{"compound": "LaAgOSe", "space_group": "P4/nmm", "method": "r2SCAN meta-GGA", "calculated minimum direct band gap [eV]": 1.674}
{"compound": "orthorhombic lanthanum yttrium oxide", "space_group": "Pnma, orthorhombic", "system": "biaxially strained by +2.4% in the (001) plane", "method": "GW (G0W0@PBEsol)", "calculated minimum direct band gap [eV]": 7.241}